Computed values

Q: What does PBEsol ΔSCF on r2SCAN+rVV10 geometries give for a surface Ti atom (bonded to H and 9 Ti; 0.1 Å below the adsorbate-free surface's top heavy atom; one of 2 alike) beside the adsorbed product of the step SiH4 → SiH3* + H* on bare Ti(0001) (coverage 0.84 per nm²) (remark: its lab check passed, but had no case like this; the product may have lower forms)?
A: The core-level Ti 2p3/2 binding energy (from the Fermi level, calibrated to one measured line) is 453.73 eV and the core-level Ti 2p3/2 binding-energy shift (relative to the substrate's own line) is 0.00 eV.

Task: estimate the r²SCAN result for an O atom (neighbours Zn at 1.97 Å (which has 4 O), Zn at 2.01 Å (4 O), Zn at 2.01 Å (4 O), Zn at 2.10 Å (4 O); 2.02 Å from the defect) at an O vacancy (charge +2; the missing O was bonded to 4 Zn; nearest metals Zn at 1.9 Å, Zn at 2.0 Å, Zn at 2.1 Å, Zn at 2.9 Å and Zn at 3.3 Å) in a-InZnO (In:Zn = 1:5) (remark: such values missed their lab check; a learned potential made the glass).
Answer: quadrupole coupling C_Q of ¹⁷O 1.84 MHz and field-gradient asymmetry η 0.84

Task: estimate the r2SCAN+rVV10 result for the reaction Al-O + H2 → Al-H + H-O of one molecule with one Al-O bond in amorphous Zr2Al2O7 network (at one 1.81 Å bond picked for a low transition state, with the attacked Al bonded to 5 O, and the leaving O to 1 Al and 2 Zr at angles of 101° and 125° to the bond, before the molecule comes) (remark: a learned potential made the glass).
Answer: Bader charge of the attacked Al 2.51 e and Bader charge of the leaving O -1.40 e

Task: estimate the LC-ωPBE-D3(BJ)/SMD//B3LYP-D4 result for aqueous Si-O scission with HF2⁻ as the etching species (Si(OSiH3)F2-OSiH3 cluster for SiO2) (6 further explicit waters, etchant at 1 mol/L, associative path) (remark: this method missed its lab check).
Answer: Gibbs energy of the reactant complex relative to the separated reactants (25 °C) 29.9 kJ/mol, Gibbs energy of the first transition state relative to the separated reactants (Si-F forms, 25 °C) 31.8 kJ/mol, Gibbs energy of the first intermediate relative to the separated reactants (adduct, 25 °C) 6.1 kJ/mol, Gibbs energy of the second transition state relative to the separated reactants (Si-F forms and H transfer, 25 °C) 37.2 kJ/mol, Gibbs energy of the second intermediate relative to the separated reactants (adduct, 25 °C) 6.3 kJ/mol and Gibbs energy of the third intermediate relative to the separated reactants (adduct, 25 °C) -0.2 kJ/mol